Calculated properties

Crystal  Space group  Case  Theory  Remark  Result
Li₂NaO₉  No. 44  -  DFT-LDA  -  near-Fermi-level density of states (DOS, window half-width ≈ 0.4 eV) 0.229 states/eV per atom
AgSSeY  No. 35  uniaxial [010] strain of +2.25%, laterally clamped  DFT (r2SCAN)  -  mean NN distance 2.701 Å; distance from silver to the closest atom in its first coordination shell 2.674 Å; distance from Ag to its farthest first-shell neighbor 2.689 Å
Cd₂HgTe₄Zn  No. 156  under +6.75% shear between [0001] and [112̄0]  Stillinger-Weber (force field)  without LO-TO splitting  highest-frequency Γ mode without LO–TO splitting 262 1/cm
HgZn3Te3S  Cm  -  WC  -  ΔHf -0.3 eV/atom